DFT results

When Ruddlesden-Popper Sr3Fe2O6 is calculated with r2SCAN+U, quasi-harmonic to first order, the directionally averaged coefficient of linear thermal expansion αL at 300 K from r2SCAN+U is 11.9 ×10⁻⁶ K⁻¹, the mean linear thermal expansion coefficient from 300 to 1000 K calculated with r2SCAN+U is 13.1 ×10⁻⁶ K⁻¹, the average Grüneisen parameter at 300 K (r2SCAN+U) is 1.68, the thermal pressure coefficient (∂P/∂T)_V at 300 K (r2SCAN+U) is 4.18 MPa/K, the axial thermal expansivity αa at 300 K using r2SCAN with a Hubbard U correction is 11.0 ×10⁻⁶ K⁻¹ and the coefficient of linear thermal expansion in the b direction at 300 K calculated with r2SCAN+U is 11.0 ×10⁻⁶ K⁻¹. Experiment gives it a linear thermal expansion coefficient of 20 10⁻⁶/K (Ruddlesden-Popper, 298 to 1173 K, oxygen-excess).
When lithium orthovanadate (P-43m, cubic) is calculated with r2SCAN+U, quasi-harmonic to first order, the directionally averaged coefficient of linear thermal expansion αL at 300 K from r2SCAN+U is 14.2 ×10⁻⁶ K⁻¹, the mean linear thermal expansion coefficient from 300 to 1000 K calculated with r2SCAN+U is 17.8 ×10⁻⁶ K⁻¹, the average Grüneisen parameter at 300 K (r2SCAN+U) is 1.04 and the thermal pressure coefficient (∂P/∂T)_V at 300 K (r2SCAN+U) is 2.88 MPa/K.